Computed values

| Crystal | Space group | Theory | Remark | ΔH_f [eV atom⁻¹] |
|---|---|---|---|---|
| PY2 | P4/nmm | PBEsol | - | -1.00 |
| GeSe10Ti4 | P-3m1 | rev-vdW-DF2 | - | -0.95 |
| BaO12Sr3Ti4 | Amm2 | BLYP | doubtful: it includes the strain energy of another functional's geometry | -3.34 |
| As2Mg2PPb2Sb | P1 | HSE06 | - | -0.17 |
| LaRuC2 | Cmcm | RPA@r2SCAN | - | -0.20 |
| AgCo8NiPt2 | P2/m | LDA | doubtful: it includes the strain energy of another functional's geometry | 0.10 |
| VSb2S6 | R3 | HSE06+D3(BJ) | doubtful: it includes the strain energy of another functional's geometry | -0.35 |
| InPt3Sc4 | R-3m | OFR2 | - | -1.05 |
| CuFS2 | C2221 | SevenNet-0 (machine-learned potential) | - | -0.57 |
| Sc2Te2ClBr | Cm | vdW-DF-cx | doubtful: it includes the strain energy of another functional's geometry | -1.58 |
| Ga2OTi6 | Fm-3m | r²SCAN | - | -0.96 |
| Na2AuCuSe2 | C2/m | LDA | - | -0.43 |